DFT results

orthorhombic Cr3Fe2Ni2 in Imm2, #44 (at 15 GPa) was studied in GGA-PBEsol (remark: doubtful), where its density of states within about 0.2 eV of the Fermi level equals 1.164 states/eV per atom, its spin polarisation near the Fermi level equals 7.41 % and its largest spin moment on one atom equals 1.382 μB.
Within LDA, monoclinic Se2TeTi in Pm, #6 (remark: doubtful: the average over energy may be far from the value at the Fermi level itself, and can even change the other way) is found to have a density of states within about 0.2 eV of the Fermi level of 0.210 states/eV per atom.